DFT results

Calculations on scheelite-type GeO4Zr with LAK (remark: doubtful: it includes the strain energy of another functional's geometry) yield an E_f of -2.9 eV atom⁻¹.